When ZrTi4N5 (Immm, #71) (under 3 GPa pressure) is calculated with DFT-PBE, the calculated bandgap is 0.00 eV.

We ran rSCAN on LiRhPtBi (F-43m, #216) (under 9 GPa pressure) and found that its calculated bandgap is 0.00 eV.

When SnSiO4 (Cmmm) is calculated with AM05, the hole effective mass mh* harmonically averaged over directions is 1.411 m₀.

When NiO (Fm-3m) is measured, the density is 6.72 g/cm³ (298 K). When nickel(II) oxide (P42/mmc, #131) is calculated with DFT-PBEsol, the a-axis length is 2.782 Å, the lattice constant c is 4.959 Å, the theoretical density is 6.462 g cm⁻³, the average nearest-neighbour interatomic distance is 1.863 Å, the smallest first-neighbour distance of nickel is 1.863 Å and the maximum distance from Ni to its first-shell neighbors is 1.863 Å.